Calculated properties

When the wet-etch step in which aqueous H₃PO₄ breaks the Si-O bond of SiH₂(OSiH₃)-OSiH₃ (a cluster representing HSQ) (extra explicit waters: 3, etchant: 1 M, mechanism: associative, path: alternative to the lowest found) is calculated with PBE0-D3(BJ)/SMD//B3LYP-D4 (remark: this method missed its lab check), the ΔG‡ at 25 °C (maximum rise in G from the reactants or any prior minimum) is 69.0 kJ/mol.
When gaseous Te(OMe)⁺ (triplet, cation of: methoxotellurium) is calculated with ωB97X-D3(BJ), the q_Hirshfeld(Te) is 0.87 e, the methoxy group Hirshfeld charge q(OMe) is 0.13 e, the Hirshfeld spin population on the Te atom is 1.68 and the Hirshfeld spin density on the methoxy group is 0.32.
We ran r2SCAN on HSE06 geometries on a Zr self-interstitial in baddeleyite (ZrO₂) (charge -1, spin 1/2, about C1 symmetry, nucleus: Zr with 7 O at 2.04 to 2.34 Å, 4.19 Å from the atom with the most spin) (remark: not checked against measurements) and found that its quadrupolar coupling constant of ⁹¹Zr is -21.7 MHz.
When an extra Ru atom in H-free amorphous silicon oxycarbide with 9% C (energetically preferred site of each cell, arithmetic mean over cells) is calculated with PBEsol on r2SCAN geometries (remark: not checked against measurements; the glass is a bond-switching model; this method may prefer other sites), the (2+/+) level relative to the valence band maximum is 0.83 eV and the (+/0) level relative to the valence band maximum is 0.94 eV.
We ran rev-vdW-DF2//r2SCAN+rVV10 on the reaction N-H* + HfCp(NMe2)3 → N-Hf(C5H5)(NMe2)2* + HNMe2 (HfCp(NMe2)3 = (cyclopentadienyl)tris(dimethylamido)hafnium) on non-crystalline Si₃N₄ with areal densities of 4.3 F and 4.3 NH per square nanometre (slab cell with a surface area of 1.16 nm²) (remark: not checked against measurements; its edge-sharing tetrahedra may be unusually reactive; one patch of a glass that a learned potential made; other bonds change too; the slab has a lower form) and found that its final-state energy with products adsorbed, relative to reactants at infinite separation is -1.30 eV, its overall reaction energy, separated reactants to separated products is -0.52 eV and its gaseous product desorption energy is 0.79 eV.
When SrCu₂Si₂ (I4/mmm) is calculated with PBEsol + Boltzmann transport (remark: the same calculation in r2SCAN missed its lab check), the electrical resistivity due to phonon scattering at 373 K, current along a is 14.5 μΩ·cm, the ρ_c(373 K), phonon-limited is 9.45 μΩ·cm and the direction-averaged phonon-limited resistivity at 373 K is 12.3 μΩ·cm.
When the reaction O-H* + Mo(NtBu)2(NMe2)2 → O-Mo(NtBu)2(NMe2)* + HNMe2 (Mo(NtBu)2(NMe2)2 = bis(tert-butylimido)bis(dimethylamido)molybdenum) at a full inhibitor layer of acetic acid (bound by AcOH + OH* → C2H3O2* + H2O; 3.4 per nm²), less one molecule per cell, on a-SiO₂ with a surface OH coverage of 4.1 per nm² (1.45 nm² periodic slab, gas held at 10 Pa) is calculated with transition-state theory on optB88-vdW//r2SCAN+rVV10 (remark: not checked against measurements; an unconfirmed saddle; one patch of a glass that a learned potential made; the separated products may be too high; the slab has a lower form; with estimated vibrations), the lg(r_net / s⁻¹) per site, competing pathways excluded, T = 150 °C is 4.2, the lg(r_net / s⁻¹) per site, competing pathways excluded, T = 250 °C is 4.1 and the lg(r_net / s⁻¹) per site, competing pathways excluded, T = 350 °C is 4.1.
We ran HSE06-D3//r2SCAN+rVV10 on Pt(MeCp)Me3 adsorbed on fluorinated α-Al2O3(0001), with 15.3 bridging F per nm² (coverage 0.73 per nm², intact) (remark: not checked against measurements) and found that its E_slab+ads − E_slab − E_ads,free is -0.62 eV.
When an In atom (with a share of the trapped electrons; neighbours O at 2.11, 2.17 and 2.25 Å; nearest metal Zn at 2.56 Å; 3.93 Å from the defect) at interstitial H (charge -1; as a hydroxyl; nearest metals Ga at 2.3 Å, In at 2.4 Å, Ga at 2.4 Å, Ga at 2.6 Å and In at 3.0 Å) in InGaZnO₄ (amorphous) is calculated with HSE06 on r2SCAN geometries (remark: such values missed their lab check, which had only other elements; a learned potential made the glass; metals trap two of the electrons, and in HSE06 such forms are almost never as stable as charge +1; includes a lasting rearrangement of the glass), the QCC C_Q for In-115 is -430 MHz and the EFG asymmetry parameter η is 0.40.
We ran B2GP-PLYP-D3(BJ)//ωB97X-D3(BJ) on the gas-phase dissociative ionization e⁻ + GeH2(NMe2)2 → GeH2(NMe2)⁺ + NMe2 + 2 e⁻ (remark: not checked against measurements) and found that its thermodynamic threshold energy at 0 K is 9.39 eV.
We ran harmonic transition-state theory on RPBE//rev-vdW-DF2 on the reaction Al(CH3CH(CH2)CH3)(dmap)* → Al(dmap)* + CH3CH(CH2)CH3* on Al-terminated θ-CuAl2(001) (dmap: 1-dimethylamino-2-propoxide) and found that its decadic logarithm of the forward rate coefficient in s⁻¹ at 200 °C is 4.5, its decadic logarithm of the forward rate coefficient in s⁻¹ at 300 °C is 5.9, its decadic logarithm of the forward rate coefficient in s⁻¹ at 400 °C is 6.9 and its lg(k_rev/s⁻¹) at 300 °C, site-normalised, unit coverages is 6.0.
When a Ga atom (bonded to 5 O; 3.52 Å from the defect) at interstitial H (charge +1; as a hydroxyl; nearest metals In at 2.4 Å, Ga at 2.5 Å, In at 2.6 Å, Ga at 3.0 Å and Ga at 3.4 Å) in a-In-Ga-O (cation ratio In:Ga = 1:5) is calculated with HSE06 on r2SCAN geometries (remark: such values missed their lab check; a learned potential made the glass), the NQCC C_Q for Ga-71 is -13.0 MHz.